Computed values

| crystal | space group | case | method | result |
|---|---|---|---|---|
| orthorhombic BaZn2Ga5 | Immm, no. 71 | - | HSE06 | electronic density of states near the Fermi level (within about 0.4 eV) 0.238 states/eV per atom |
| Fe2PtPdSi2 | P4mm | - | BEEF-vdW | electronic density of states near the Fermi level (within about 0.4 eV) 0.643 states/eV per atom; DOS spin polarization near E_F -67.75 %; maximum local spin moment 1.925 Bohr magnetons |
| BaZn2AlGe | I4mm | neutral Zn vacancy, 25-atom cell | BEEF-vdW | electronic density of states near the Fermi level (within about 0.4 eV) 0.355 states/eV per atom |
| orthorhombic MgZr2N3 | Pnma, no. 62 | Zn_{Mg} defect, 1-in-8 replacement | r2SCAN | electronic density of states near the Fermi level (within about 0.4 eV) 0.164 states/eV per atom |
| tetragonal CaFePN | P4/nmm, no. 129 | - | HSE06 | electronic density of states near the Fermi level (within about 0.4 eV) 0.208 states/eV per atom |
| RhIr2Te6 | C2/m | Sb substituting for Ir, 1 in 12 | r2SCAN+SOC | electronic density of states near the Fermi level (within about 0.4 eV) 0.320 states/eV per atom |
| tetragonal HfCoAl2 | P4/mmm, no. 123 | - | r2SCAN-L | electronic density of states near the Fermi level (within about 0.4 eV) 0.574 states/eV per atom; DOS spin polarization near E_F -4.95 %; maximum local spin moment 0.659 Bohr magnetons |
| trigonal ordered Hf0.5Ti4.5Ge3 | P312, no. 149 | - | HSE06 | electronic density of states near the Fermi level (within about 0.4 eV) 0.441 states/eV per atom |
| monoclinic Ag2SnSbTe4 | P2/m, no. 10 | Te_{Sb}^{×} defect, 32-atom supercell | HSE12 | electronic density of states near the Fermi level (within about 0.4 eV) 0.230 states/eV per atom |
| orthorhombic Ba2Mg4In3Ga | C222, no. 21 | Sn_{In} defect (5-fold site), 1-in-9 replacement | r2SCAN+D3(BJ)-ATM | electronic density of states near the Fermi level (within about 0.4 eV) 0.530 states/eV per atom |
| Sr3YPt8 | Cm | neutral Sr vacancy (next to 12 Pt and 4 Sr), 36-atom cell | r2SCAN | electronic density of states near the Fermi level (within about 0.4 eV) 0.562 states/eV per atom |
| tetragonal MgPd14Sb | P4/mmm, no. 123 | In_{Pd} defect (site 1 of 5), 1-in-28 replacement | r2SCAN+SOC | electronic density of states near the Fermi level (within about 0.4 eV) 0.961 states/eV per atom |
| cubic Nb6GaGe | Pm-3, no. 200 | - | LDA | electronic density of states near the Fermi level (within about 0.4 eV) 1.206 states/eV per atom |
| hexagonal TiNbWN3 | P-6, no. 174 | O_{i}^{×} defect, 36-atom supercell | BEEF-vdW | electronic density of states near the Fermi level (within about 0.4 eV) 0.113 states/eV per atom |
| C15 HfFe2 | Fd-3m | - | r2SCAN+SOC | electronic density of states near the Fermi level (within about 0.4 eV) 0.476 states/eV per atom; maximum local spin moment 2.393 Bohr magnetons; maximum on-site orbital magnetic moment (absolute value) 0.048 Bohr magnetons |
| hexagonal LaAg3Zn2 | P6/mmm, no. 191 | Ag_{Zn}^{×} defect, 36-atom supercell | HSE06 | electronic density of states near the Fermi level (within about 0.4 eV) 0.479 states/eV per atom |